DFT results

At the r2SCAN+rVV10 level, the ligand transfer F* + SiFCl3 → Cl* + SiF2Cl2, which hands Cl to a top La atom (originally bonded to 9 F) on LaF3(0001) facet (1.33 nm² slab cell) (remark: other bonds change too) shows a difference in zero-point energy between the transition state and the adsorbed state (TS minus adsorbed) of -0.01 eV, a zero-point vibrational energy correction to the TS energy, with separated reactants as the zero of energy of 0.03 eV, a ZPE correction to E_ads before reaction of 0.03 eV and a zero-point contribution to the reaction energy with reactants and products both at infinite separation of 0.02 eV. At the r2SCAN+rVV10 level, the reaction Zn(C2H5)2(g) → ZnC2H5* + C2H5* (dissociative adsorption; ZnC2H5 goes to the Sb atom and C2H5 to the In atom) at two bonded surface atoms (bare In and bare Sb) on bare InSb(110) surface (in-plane supercell area 1.80 nm²) shows a ZPE shift of the forward reaction barrier, from the adsorbed state of 0.00 eV, a ZPE correction to the apparent activation barrier, measured from the separated reactants of -0.01 eV, a ZPE(adsorbed state before reaction) − ZPE(separated reactants) of -0.01 eV and a ZPE correction to the reaction energy, separated reactants → product of 0.00 eV. According to r2SCAN+rVV10, the reaction O-GaEt2* + NH2 → O-GaEt(CH2CH2)* + NH3 (hydrogen abstraction by a radical; following O-H* + GaEt3 → O-GaEt2* + C2H6; the grafted Ga is bonded to one O and one OH of the surface) on α-cristobalite SiO2(101) with a single-silanol density of 4.9 nm⁻² (A_cell = 1.63 nm²) has a vibrational zero-point contribution to the energy barrier from the adsorbed state of -0.05 eV, a ZPE(TS) − ZPE(separated reactants) of 0.04 eV and a zero-point contribution to the reaction energy, with reactants and products each at infinite separation of 0.02 eV. According to r2SCAN+rVV10, the reaction O-H* + AlMe2(OiPr) → O-AlMe(OiPr)* + CH4 (first ligand exchange) on hydroxylated anatase TiO2(001), with 4.7 terminal OH per nm² (1.28 nm² cell) has a ZPE shift of the forward reaction barrier, from the adsorbed state of -0.11 eV, a ZPE correction to the apparent activation barrier, measured from the separated reactants of -0.01 eV, a ZPE(adsorbed state before reaction) − ZPE(separated reactants) of 0.10 eV and a ΔE_ZPE of the overall reaction, from separated reactants to separated products of 0.07 eV. At the r2SCAN+rVV10 level, the reaction O-Ti(NMe2)3* + H2O → O-Ti(NMe2)2(OH)* + HNMe2 (co-reactant's ligand exchange; following O-H* + Ti(NMe2)4 → O-Ti(NMe2)3* + HNMe2; the grafted Ti is bonded to one O and one OH of the surface) on hydroxylated hexagonal La2O3(0001) (10.0 OH nm⁻²) (in-plane supercell area 1.20 nm²) shows a ZPE shift of the forward reaction barrier, from the adsorbed state of -0.10 eV, a ZPE correction to the apparent activation barrier, measured from the separated reactants of 0.00 eV, a ZPE(adsorbed state before reaction) − ZPE(separated reactants) of 0.10 eV and a ΔE_ZPE of the overall reaction, from separated reactants to separated products of 0.10 eV. According to r2SCAN+rVV10, the reaction N-H* + Ge(NMe2)4 → N-Ge(NMe2)3* + HNMe2 (first ligand exchange) on β-Si3N4(0001) with 6.0 NH2 and 6.0 NH per nm² (1.50 nm² cell) has a vibrational zero-point contribution to the energy barrier from the adsorbed state of -0.01 eV, a ZPE(TS) − ZPE(separated reactants) of 0.01 eV, a change in zero-point energy upon adsorption, before any reaction of 0.02 eV and a zero-point contribution to the reaction energy, with reactants and products each at infinite separation of -0.01 eV. According to r2SCAN+rVV10, the reaction Br* + H* → HBr (ligand's removal by adsorbed hydrogen; following HBr → Br* + H*) on bare Pt(111) (1.07 nm² cell) (remark: its electronic state is in doubt; the saddle covers only part of the step; the saddle may be that of another motion) has a zero-point energy correction to the activation energy of -0.05 eV. At the r2SCAN+rVV10 level, the etch step (*Ge)2(*GeH)Si(OH) + HF(g) + H2O(g) → (*Ge)2SiF(OH) + *GeH2 + H2O(g) (HF breaking the Si-Ge dimer bond, with H2O as the proton's relay) on Si0.5Ge0.5(100) with Si–OH and Ge–H on every dimer, alternating between the two sides of the row (reacting Si: initial d(Si-O) = 1.66 Å, d(Si-Ge) = 2.39, 2.39, 2.46 Å, 2.46 Å bond broken, 1.22 nm² supercell) (remark: one random arrangement of the alloy) shows a zero-point energy term ΔZPE in the reaction barrier from the adsorbed state of 0.02 eV, a change in zero-point energy from the separated reactants to the transition state of 0.19 eV, a change in zero-point energy on co-adsorption of the two molecules before they react of 0.17 eV and a ZPE contribution to the overall reaction energy (reactants and products both separated) of 0.02 eV. At the r2SCAN+rVV10 level, the reaction PH2C(CH3)3(g) → PHC(CH3)3* + H* (dissociative adsorption; PHC(CH3)3 goes to the Ga atom and H to the P atom) at the two atoms of one dimer (bare Ga and bare P) on GaP(001)-2×4 mixed-dimer surface, clean (A_cell = 2.36 nm²) shows a vibrational zero-point contribution to the energy barrier from the adsorbed state of -0.12 eV, a ZPE(TS) − ZPE(separated reactants) of -0.09 eV, a change in zero-point energy upon adsorption, before any reaction of 0.03 eV and a ZPE correction to the reaction energy, separated reactants to product of -0.01 eV. At the r2SCAN+rVV10 level, the etch step (*Si)SiF3 + Cl(g) → *Si• + SiClF3(g) (Cl• breaking the last Si-Si back bond; once the site has reacted with 2 F2) on Si(110), with one F on each top Si atom (1.25 nm² cell) shows a difference in zero-point energy between the transition state and the adsorbed state (TS minus adsorbed) of -0.01 eV. At the r2SCAN+rVV10 level, the etch step *AlCl2 + HCl(g) → *AlCl2-Cl + H (on 1 O) (HCl splitting its H-Cl bond; once the site has reacted with 2 HCl) on amorphous Al2O3 with no adsorbates or capping groups (at a site with one Al that starts bonded to O at 1.84, O at 1.87, O at 1.90, Cl at 2.12 and Cl at 2.39 Å, 1.11 nm² cell) (remark: one patch of a glass that a learned potential made) shows a zero-point energy term ΔZPE in the reaction barrier from the adsorbed state of 0.02 eV, a change in zero-point energy from the separated reactants to the transition state of 0.04 eV, a ΔE_ZPE of adsorption into the pre-reaction state of 0.02 eV and a zero-point energy correction to the reaction energy relative to the separated reactants of 0.10 eV. At the r2SCAN+rVV10 level, the reaction F* + SiF3* → SiF4 (ligand's removal by a reducing agent's fragment; following SiF4 → SiF3* + F*; the grafted Si is bonded to three Ta of the surface) on Ta(110) clean surface (in-plane supercell area 1.23 nm²) shows a zero-point energy correction to the activation energy of -0.02 eV. At the r2SCAN+rVV10 level, the reaction O-H* + InCl3 → O-InCl2* + HCl (first ligand exchange) on hydroxylated bixbyite In2O3(111) (3.4 bridging OH nm⁻²) (in-plane supercell area 1.78 nm²) (remark: the saddle may be that of another motion) shows a ZPE shift of the forward reaction barrier, from the adsorbed state of -0.11 eV and a ZPE correction to the apparent activation barrier, measured from the separated reactants of -0.07 eV. According to r2SCAN+rVV10, the etch step (*Ge)GeBr3 → *GeBr + GeBr2(g) (GeBr2 leaving; once the site has reacted with 2 HBr) on Ge(100)-(2×1), with one H on each dimer atom (1.28 nm² cell) (remark: the saddle covers only part of the step) has a ZPE correction to the activation barrier of -0.03 eV. At the r2SCAN+rVV10 level, the reaction O-H* + TaCl5 → O-TaCl4* + HCl (first ligand exchange) on hydroxylated monoclinic ZrO2(001), with 7.5 bridging OH per nm² (A_cell = 1.07 nm²) (remark: the saddle may be that of another motion) shows a zero-point correction to the activation barrier (from an intermediate) of -0.10 eV and a ZPE(TS) − ZPE(separated reactants) of -0.08 eV. According to r2SCAN+rVV10, the reaction Ti(NMe2)4 → Ti(NMe2)3* + NMe2* (dissociative adsorption) on Ag(111) clean surface (in-plane supercell area 1.15 nm²) has a ZPE shift of the forward reaction barrier, from the adsorbed state of -0.03 eV, a ZPE correction to the apparent activation barrier, measured from the separated reactants of -0.03 eV, a ZPE(adsorbed state before reaction) − ZPE(separated reactants) of -0.01 eV and a ZPE correction to the reaction energy, separated reactants → product of -0.03 eV. At the r2SCAN+rVV10 level, the reaction CCTBA → CO* + C11H10Co2O5* (dissociative adsorption) on bare Co(0001) (0.84 nm² cell) (remark: crowded by its periodic images) shows a ZPE shift of the forward reaction barrier, from the adsorbed state of -0.02 eV and a ZPE correction to the apparent activation barrier, measured from the separated reactants of -0.13 eV. According to r2SCAN+rVV10, the reaction Ti(NMe2)4 → Ti(NMe2)3* + NMe2* (dissociative adsorption) on W(110), with half a layer of O in threefold hollows (2×1) (1.13 nm² cell) has a ZPE shift of the forward reaction barrier, from the adsorbed state of -0.03 eV, a ZPE correction to the apparent activation barrier, measured from the separated reactants of 0.02 eV, a ZPE(adsorbed state before reaction) − ZPE(separated reactants) of 0.05 eV and a ZPE correction to the reaction energy, separated reactants → product of 0.03 eV. According to r2SCAN+rVV10, the reaction Zn(C2H5)2(g) → ZnC2H5* + C2H5* (dissociative adsorption) at the two atoms of one dimer (bare As and bare As) on clean GaAs(001)-β2(2×4) (dimer in the top layer, surface cell of 2.55 nm²) has a ZPE shift of the forward reaction barrier, from the adsorbed state of -0.01 eV, a ZPE correction to the apparent activation barrier, measured from the separated reactants of -0.02 eV, a ZPE(adsorbed state before reaction) − ZPE(separated reactants) of 0.00 eV and a ZPE correction to the reaction energy, separated reactants → product of 0.04 eV. At the r2SCAN+rVV10 level, the reaction OMe* + H* → MeOH (ligand's removal by adsorbed hydrogen; following MeOH → OMe* + H*) on Al(111) clean surface (in-plane supercell area 1.10 nm²) shows a zero-point energy correction to the activation energy of -0.04 eV and a ΔZPE of reaction (to separated products) of 0.12 eV.